[r²SCAN] K2TlGaSe6 (Cm): volume per atom = 29.6 Å^3/atom
[GGA-PBEsol] Mg₂TaN₃ (C2/m): volume per atom = 10.3 Å^3/atom
[BEEF-vdW] ordered Hg₀.₅Zn₀.₅Se₀.₂₅Te₀.₇₅ (P4̄m2): volume per atom = 32.4 Å^3/atom
[optB88-vdW] ordered Hf₀.₇₅Zr₀.₂₅Cl₂ (R3m): volume per atom = 21.0 Å^3/atom